Computed values

RbCuZnS2 (space group Cmme) | r²SCAN | VB1–VB2 splitting: 0.28 eV
tetragonal Cs₃Ca₂H₇ (space group I4/mmm, #139) | r²SCAN | VB1–VB2 splitting: 0.01 eV